According to DD-RSH-CAM, In on Sn's site in Ba5SnTe6 (space group C2/m) (remark: further charges may be stable) has a transition level above valence band (+1/-1) of 1.09 eV and a transition level below conduction band (+1/-1) of 1.45 eV.

At the HSE06 level, Al on Si's site in Ba2MgSi2O7 (space group C2/c) (remark: further charges may be stable) shows a transition level above valence band (+1/0) of 0.74 eV, a transition level below conduction band (+1/0) of 5.51 eV, a transition level above valence band (0/-1) of 1.11 eV and a transition level below conduction band (0/-1) of 5.14 eV.

At the r2SCAN level, La on Hf's site next to Ta on Hf's site in HfO2 (space group Pca21) shows a transition level above valence band (+1/0) of 0.00 eV, a transition level above valence band (0/-1) of 4.05 eV and a transition level above valence band (-1/-3) of 4.42 eV.

According to HSE06, a vacancy on the barium sublattice (V_Ba) in BaNdGaO₄ (space group P2₁2₁2₁) (remark: further charges may be stable; 4f levels left out) has a transition level above valence band (+2/0) of 0.46 eV, a transition level below conduction band (+2/0) of 5.02 eV, a transition level above valence band (0/-2) of 1.29 eV and a transition level below conduction band (0/-2) of 4.18 eV.

At the r²SCAN with HSE06 band edges level, an aluminum atom occupying a germanium lattice site (Al_Ge) in Zn₂GeSiN₄ (space group P2₁) (remark: further charges may be stable) shows a transition level above valence band (0/-1) of 0.59 eV and a transition level below conduction band (0/-1) of 3.56 eV.

According to HSE06, a chromium atom occupying a platinum lattice site (Cr_Pt) in PtIn₆Ge₂O₉ (space group Fm3̄m) has a transition level above valence band (+1/0) of 0.82 eV, a transition level below conduction band (+1/0) of 1.73 eV, a transition level above valence band (0/-1) of 1.01 eV and a transition level below conduction band (0/-1) of 1.54 eV.

At the HSE06 level, the oxygen self-interstitial (Oᵢ) in α-quartz-type gallium(III) arsenate (space group P3₁21) shows a transition level above valence band (+2/0) of 1.94 eV, a transition level below conduction band (+2/0) of 3.47 eV, a transition level above valence band (0/-1) of 3.66 eV, a transition level below conduction band (0/-1) of 1.74 eV, a transition level above valence band (-1/-2) of 3.85 eV and a transition level below conduction band (-1/-2) of 1.56 eV.

According to HSE06, the fluorine self-interstitial (Fᵢ) in SnB₂O₃F₂ (space group P31m) has a transition level above valence band (+1/-1) of 2.03 eV and a transition level below conduction band (+1/-1) of 3.77 eV.

According to r²SCAN+rVV10 with HSE06 band edges, a nitrogen-on-boron antisite (N_B) in h-boron nitride (space group P6₃/mmc) (remark: further charges may be stable) has a transition level above valence band (+2/+1) of 0.23 eV, a transition level below conduction band (+2/+1) of 5.29 eV, a transition level above valence band (+1/0) of 1.89 eV and a transition level below conduction band (+1/0) of 3.63 eV.

At the HSE06 level, a vacancy on the hydrogen sublattice (V_H) in MgMoO₄·H₂O (space group P1̄) (Wyck. 2i, x/a = 0.42, y/b = 0.91, z/c = 0.81) shows a transition level above valence band (+2/+1) of 0.76 eV, a transition level below conduction band (+2/+1) of 4.93 eV, a transition level above valence band (+1/0) of 1.98 eV, a transition level below conduction band (+1/0) of 3.71 eV, a transition level above valence band (0/-1) of 2.23 eV and a transition level below conduction band (0/-1) of 3.46 eV.

According to DD-RSH-CAM, a vacancy on the hydrogen sublattice (V_H) in rock-salt potassium hydride has a transition level above valence band (+1/0) of 4.06 eV, a transition level below conduction band (+1/0) of 2.41 eV, a transition level above valence band (0/-1) of 5.61 eV and a transition level below conduction band (0/-1) of 0.86 eV.

According to r²SCAN with HSE06 band edges, a fluorine atom occupying an oxygen lattice site (F_O) in Na₁₄Cd₂O₉ (space group P3̄) (site 1a: 0 0 0) has a transition level above valence band (+1/0) of 2.79 eV and a transition level below conduction band (+1/0) of 0.09 eV.